DFT results

Calculations on La substituting for Nb in Nb3Au (space group Pm-3n) (8.33% La) with r2SCAN yield an a of 5.299 Å, a ⟨d⟩ from the doped site to its 14 NNs of 3.163 Å and an atomic volume change ΔΩ/Ω0 of 4.852 %.